1. Al2NP [P3m1], (11-20) surface, 8.7 Å film: HSE E_vac − E_CBM 3.57 eV
2. In₄GaP₅ [Imm2], (100) facet, thickness t = 8.2 Å: GGA-PBE E_vac − E_CBM 3.78 eV
3. InAlSb₂ [R3m], (11-20) facet, thickness t = 6.7 Å: r²SCAN E_vac − E_CBM 4.72 eV
4. antifluorite Na₂S [Fm-3m], (110) facet, thickness t = 13.9 Å: GGA-PBE E_vac − E_CBM 2.35 eV
5. alpha-SnO [P4/nmm], isolated sheet, number of layers: 1: PBE+D3(BJ) E_vac − E_CBM 2.36 eV; vs expt.: SnO (P4/nmm): electron affinity = 3.8 eV (printed film about 4 nm thick, UPS)
6. Mg₃P₂ [P-3m1], (11-20) facet, thickness t = 10.3 Å: GGA-PBEsol E_vac − E_CBM 3.58 eV
7. LiBeAs [P4/nmm], (100) facet, thickness t = 9.4 Å: HSE06@PBE E_vac − E_CBM 2.85 eV
8. Ca₃BN₃ [P4/mmm], (110) facet, thickness t = 7.5 Å: HSE06@PBE E_vac − E_CBM 1.78 eV
9. Li₂CaSiO₄ [I-42m], (100) facet, thickness t = 12.6 Å: revPBE E_vac − E_CBM 2.65 eV
10. ScBi₂SbTe₆ [Cm], isolated sheet, 2L: GGA-PBE (remark: doubtful) E_vac − E_CBM 3.94 eV
11. Sb₂Te₃ [R-3m], isolated sheet, 3L: r2SCAN+D3(BJ) E_vac − E_CBM 4.25 eV
12. SnSi₃ [P3m1], (11-20) facet, 8.1 Å layer with hydrogen surface passivation: GGA-PBE E_vac − E_CBM 3.27 eV
13. Sc₃C₂F [P-3m1], (11-20) facet, thickness t = 9.9 Å: rSCAN E_vac − E_CBM 2.76 eV
14. ZnBi [Pbca], (010) facet, thickness t = 8.1 Å: GGA-PBE E_vac − E_CBM 4.05 eV
15. CdHgCl₄ [C2/m], isolated sheet, number of layers: 1: PBE+D3 E_vac − E_CBM 4.84 eV
16. Cu2Bi2Al2S3Cl8 [P63/m], sheet, 1 layer: vdW-DF-C09 E_vac − E_CBM 4.94 eV